{"formula": "Mo₃PN₄", "sg": "P6₃mc, No. 186", "case": "spin polarization neglected", "xc": "r²SCAN+rVV10", "volume [Å³ per atom]": 10.2}
{"formula": "HfIrBe4", "sg": "F-43m", "xc": "DFT-r2SCAN", "formation energy [eV per atom]": -0.52}
{"formula": "Ti₃VN₄", "sg": "Pm3̄m, No. 221", "xc": "DFT-PBEsol", "density [g/cm³]": 5.71, "energy above competing phases [meV/atom]": 57, "states at Fermi level [per eV per atom]": 0.42}
{"formula": "Ba4Sb2Se", "sg": "I-42d", "case": "(100) surface", "xc": "r²SCAN+rVV10", "surface energy [J/m²]": 0.58}
{"formula": "MgIn₂Te₄ (magnesium indium telluride)", "sg": "I4̄2m, No. 121", "xc": "r²SCAN+rVV10", "shear modulus [GPa]": 15, "Young's modulus [GPa]": 37}
{"formula": "Nb₃CrMn₂Si₃", "sg": "Amm2, No. 38", "xc": "DFT-r2SCAN", "largest atomic moment [μB]": 2.97, "magnetisation [T]": 0.00, "size of the spin polarisation at Fermi level [%]": 0.00, "lead of parallel spins over the best other order [meV per magnetic atom]": -32}
{"formula": "CoIr", "sg": "P63/mmc", "case": "(10-11) surface", "xc": "DFT-r2SCAN", "surface energy [J/m²]": 2.51}
{"formula": "ScIr₅PtSnB", "sg": "Imm2, No. 44", "xc": "DFT-r2SCAN", "bulk modulus [GPa]": 264}
{"formula": "YGa₃Ge", "sg": "R3m, No. 160", "case": "spin polarization neglected", "xc": "DFT-r2SCAN", "density [g/cm³]": 5.66, "cohesive energy [eV/atom]": 3.66, "states at Fermi level [per eV per atom]": 0.441}
{"formula": "BNO₄ (100)", "sg": "P2₁/c, No. 14", "xc": "r²SCAN+rVV10", "remark": "perhaps lowered by a distortion", "surface energy [J/m²]": 0.11}
{"formula": "Ag₃ScO₃", "sg": "P2₁/m, No. 11", "xc": "r²SCAN+rVV10", "calculated least direct gap [eV]": 0.34}
{"formula": "Mg₂TaO₄", "sg": "P3m1, No. 156", "xc": "DFT-r2SCAN", "formation energy [eV per atom]": -2.87}
{"formula": "La₂Au₃Sn", "sg": "Pmm2, No. 25", "xc": "DFT-r2SCAN", "formation energy [eV per atom]": -0.90}
{"formula": "Rb2ScInF6", "sg": "Fm-3m", "xc": "DFT-r2SCAN", "bulk modulus [GPa]": 39}
{"formula": "TaBF₈", "sg": "P2₁, No. 4", "xc": "r²SCAN+rVV10", "calculated least direct gap [eV]": 5.93}
{"formula": "BeGa₂Te₂", "sg": "R3̄m, No. 166", "xc": "r²SCAN+rVV10", "volume [Å³ per atom]": 25.8}